{"formula": "Al2CoNi", "sg": "P21/m", "case": "on the lattice of CoNiSi2", "xc": "DFT (PBEsol)", "near-Fermi-level density of states (DOS, window half-width ≈ 0.2 eV) [states/eV per atom]": 0.671}
{"formula": "Hf2O8PbZr", "sg": "P-42m", "xc": "AM05", "photon energy at which the absorption coefficient reaches 10 μm⁻¹ [eV]": 2.788, "589 nm reflectivity [%]": 20.73, "real refractive index (589 nm)": 2.672, "optical constant k at λ = 589 nm": 0.000, "real refractive index (193 nm)": 2.408, "optical constant k at λ = 193 nm": 0.987}